Computed values

Formula  Space group  System  Method  Lowest plasma energy E_p over electric-field directions [eV]  Reflectance at 633 nm [%]  Plasmonic quality factor −ε_1/ε_2 at 633 nm  CIE 1976 lightness (L*)  Color coordinate a*  CIE 1976 colour parameter b*
Cd3Se  P4/mmm, tetragonal  wavelength: 633, thickness: 10  r²SCAN  1.91  64  0.48  79  5  12